Q: What does ωB97M-V//r²SCAN+rVV10 give for the reaction Hf* + 4 F* + Ga(NMe2)3(g) → Hf vacancy + HfF3(NMe2)(g) + GaF(NMe2)2(g) at a top Hf atom (originally bonded to 6 F; already out on the surface, 6.3 Å from its lattice site) on surface-fluorinated monoclinic HfO₂(-111) (F coverage: 18.3 atoms/nm²) (after surface restructuring, in a cell of 1.31 nm²) (remark: r2SCAN+rVV10 missed its lab check on which materials etch; the surface has many rebuilt forms, and lower ones may exist; the surface is metastable, as it has a lower form)?
A: The net reaction energy per atom removed is 2.99 eV.